First-principles data

- H_i near the HfO<sub>2</sub>/SiO<sub>2</sub>/Si<sub>0.75</sub>Ge<sub>0.25</sub>(001) interface (Si<sub>0.75</sub>Ge<sub>0.25</sub> strained to Si), in Si<sub>0.75</sub>Ge<sub>0.25</sub>, 0.4 Å from the lower Si<sub>0.75</sub>Ge<sub>0.25</sub>(001)/SiO<sub>2</sub> interface (no. 4), bonded to 2 Si for q = +1 and 1 Si for q = -1: HISS (remark: one site in one model; the same calculation in HSE06 missed its lab check) spacing of the (q/q−1) and (q+1/q) charge transition levels, U_eff = ε(q/q−1) − ε(q+1/q), at q = 0 -0.51 eV
- nitrogen substituting for oxygen in amorphous InGaZnO<sub>4</sub>, O site with d(O–Ga) = 1.83 Å and d(O–Zn) = 1.93, 1.96 Å in the defect-free cell: HISS (remark: a learned potential made the glass; not checked against measurements, and a related check on crystals missed; a single hole may be bound too weakly; one site in one model; includes a lasting rearrangement of the glass) correlation energy U 1.27 eV